| formula | symmetry | system | method | specific surface energy [J/m^2] |
|---|---|---|---|---|
| tetragonal MgTe3 | P-421m | (100) slab, 3.9 Å thick | DFT-r2SCAN | 0.3 |